Simulation summary

Formula  System  Theory  Remark  Result
amorphous In-Ga-Zn-O (In:Ga:Zn = 2:3:1)  O atom (bonded to 1 In, 1 Ga and 2 Zn; 3.95 Å from the defect) at an O vacancy with one H 2.5 Å away (charge -1; as H on metal; the missing O was bonded to 2 Ga and 1 Zn; the metals nearest to the vacant site are Ga at 1.4 Å, Zn at 1.6 Å, Ga at 2.9 Å, Ga at 3.4 Å and Zn at 3.4 Å)  LAK on r2SCAN geometries  such values missed their lab check; a learned potential made the glass; metals trap two of the electrons, and in HSE06 such forms are almost never as stable as charge +1  quadrupole coupling C_Q of ¹⁷O -3.11 MHz
a-InZnO (In:Zn = 2:1)  O atom (bonded to 2 In and 1 Zn; to 2 In and 2 Zn without the defect; 2.54 Å from the defect) at an O vacancy holding one H (charge +1; as H on metal; the missing O was bonded to 3 In and 1 Zn; nearest metals Zn at 2.0 Å, In at 2.1 Å, In at 2.2 Å, In at 2.8 Å and In at 3.5 Å)  HSE06 on r2SCAN geometries  such values missed their lab check; a learned potential made the glass  quadrupole coupling C_Q of ¹⁷O 5.11 MHz
amorphous In-Ga-Zn-O (In:Ga:Zn = 5:1:3)  O atom (bonded to 2 In and 2 Zn; 3.28 Å from the defect) at an O vacancy (charge +2; the missing O was bonded to 2 In and 1 Ga; nearest metals In at 1.4 Å, In at 2.5 Å, Zn at 2.9 Å, Ga at 3.0 Å and Zn at 3.3 Å)  r2SCAN  such values missed their lab check; a learned potential made the glass; includes a lasting rearrangement of the glass  quadrupole coupling C_Q of ¹⁷O -2.32 MHz; field-gradient asymmetry η 0.61
a-InGaO (In:Ga = 1:2)  O atom (bonded to 3 Ga; 2.36 Å from the defect) at an O vacancy (charge 0; the missing O was bonded to 3 Ga; nearest metals Ga at 1.5 Å, Ga at 1.5 Å, Ga at 2.4 Å, Ga at 3.0 Å and Ga at 3.0 Å)  HSE06 on r2SCAN geometries  such values missed their lab check; a learned potential made the glass  quadrupole coupling C_Q of ¹⁷O 6.53 MHz
amorphous In-Ga-Zn-O (In:Ga:Zn = 10:1:1)  O atom (bonded to 1 In, 1 Ga and 1 Zn; to 2 In, 1 Ga and 1 Zn without the defect; 3.60 Å from the defect) at an O vacancy holding one H (charge +1; as H on metal; the missing O was bonded to 2 In and 1 Ga; nearest metals Ga at 2.0 Å, In at 2.3 Å, In at 2.7 Å, Zn at 3.7 Å and Ga at 3.8 Å)  HSE06 on r2SCAN geometries  such values missed their lab check; a learned potential made the glass  quadrupole coupling C_Q of ¹⁷O 5.09 MHz
non-crystalline In2O3  O atom (bonded to 4 In; 2.70 Å from the defect) at an O vacancy holding two H (charge 0; as two H on metals; the missing O was bonded to 4 In; nearest metals In at 2.0 Å, In at 2.2 Å, In at 2.3 Å, In at 2.4 Å and In at 3.3 Å)  r2SCAN  such values missed their lab check; a learned potential made the glass  quadrupole coupling C_Q of ¹⁷O -1.79 MHz; field-gradient asymmetry η 0.88
amorphous InGaZnO4 generated with a cooling rate of 270 K/ps  O atom (bonded to 1 In and 2 Ga; 2.61 Å from the defect) at interstitial H (charge +1; as a hydroxyl; nearest metals Ga at 2.4 Å, Zn at 2.5 Å, Ga at 3.2 Å, Ga at 3.3 Å and In at 3.4 Å)  HSE06 on r2SCAN geometries  such values missed their lab check; a learned potential made the glass  quadrupole coupling C_Q of ¹⁷O 5.15 MHz
amorphous In-Ga-Zn-O (In:Ga:Zn = 1:3:6)  O atom (bonded to 1 Ga and 2 Zn; to 1 Ga and 3 Zn without the defect; 3.24 Å from the defect) at an O vacancy (charge +2; the missing O was bonded to 4 Zn; nearest metals Zn at 2.4 Å, Zn at 2.8 Å, Zn at 3.0 Å, Zn at 3.1 Å and Ga at 3.6 Å)  LAK on r2SCAN geometries  such values missed their lab check; a learned potential made the glass; includes a lasting rearrangement of the glass  quadrupole coupling C_Q of ¹⁷O 4.38 MHz
amorphous Ga-Zn oxide (Ga:Zn = 1:1)  O atom (bonded to 2 Ga and 2 Zn at 1.88 to 2.06 Å), defect-free, quenched sample 3  HSE06 on r2SCAN geometries  such values missed their lab check; a learned potential made the glass; the sign means little, as η is near 1  quadrupole coupling C_Q of ¹⁷O 3.21 MHz
amorphous Ga-Zn oxide (Ga:Zn = 1:5)  O atom (bonded to 1 Ga and 2 Zn; 3.11 Å from the defect) at interstitial H (charge -1; as a hydroxyl; nearest metals Ga at 2.3 Å, Zn at 2.6 Å, Zn at 2.7 Å, Ga at 2.7 Å and Ga at 3.4 Å)  HSE06 on r2SCAN geometries  such values missed their lab check; a learned potential made the glass; metals trap two of the electrons, and in HSE06 such forms are almost never as stable as charge +1  quadrupole coupling C_Q of ¹⁷O 5.62 MHz
a-GaZnO (Ga:Zn = 2:1)  O atom (bonded to 2 Ga and 2 Zn; to 2 Ga and 1 Zn without the defect; 2.92 Å from the defect) at interstitial H (charge +1; as a hydroxyl; nearest metals Ga at 2.3 Å, Zn at 2.6 Å, Zn at 2.6 Å, Ga at 3.0 Å and Zn at 3.3 Å)  LAK on r2SCAN geometries  such values missed their lab check; a learned potential made the glass; the sign means little, as η is near 1  quadrupole coupling C_Q of ¹⁷O -2.83 MHz
amorphous Ga-Zn oxide (Ga:Zn = 5:1)  O atom (bonded to 3 Ga at 1.85 to 1.89 Å) (the highest in coupling of 4 such), defect-free, quenched sample 8  r2SCAN  such values missed their lab check; a learned potential made the glass  quadrupole coupling C_Q of ¹⁷O 5.81 MHz; field-gradient asymmetry η 0.47
amorphous In-Ga-Zn oxide (In:Ga:Zn = 1:2:1)  O atom (bonded to 1 In and 2 Ga; 2.90 Å from the defect) at an O vacancy (charge +2; the missing O was bonded to 1 In and 3 Ga; nearest metals In at 2.0 Å, Ga at 2.3 Å, Ga at 2.3 Å, Ga at 2.6 Å and Ga at 3.4 Å)  r2SCAN  such values missed their lab check; a learned potential made the glass; includes a lasting rearrangement of the glass  quadrupole coupling C_Q of ¹⁷O 5.03 MHz; field-gradient asymmetry η 0.48
amorphous In-Ga oxide (In:Ga = 1:5)  O atom (bonded to 4 Ga at 1.96 to 2.19 Å), defect-free, quenched sample 3  r2SCAN  such values missed their lab check; a learned potential made the glass  quadrupole coupling C_Q of ¹⁷O -2.07 MHz; field-gradient asymmetry η 0.29
amorphous In-Ga-Zn-O (In:Ga:Zn = 4:1:1)  O atom (bonded to 2 In and 1 Ga; 3.15 Å from the defect) at an O vacancy holding one H (charge +1; as H on metal; the missing O was bonded to 4 In; nearest metals In at 2.1 Å, In at 2.3 Å, In at 2.5 Å, In at 2.6 Å and Ga at 3.3 Å)  r2SCAN  such values missed their lab check; a learned potential made the glass  quadrupole coupling C_Q of ¹⁷O 5.12 MHz; field-gradient asymmetry η 0.31
a-InZnO (In:Zn = 1:5)  O atom (bonded to 4 Zn; 3.34 Å from the defect) at an O vacancy (charge 0; the missing O was bonded to 1 In and 3 Zn; nearest metals Zn at 1.7 Å, In at 1.8 Å, Zn at 2.1 Å, Zn at 2.2 Å and Zn at 3.2 Å)  LAK on r2SCAN geometries  such values missed their lab check; a learned potential made the glass; includes a lasting rearrangement of the glass; the sign means little, as η is near 1  quadrupole coupling C_Q of ¹⁷O 3.09 MHz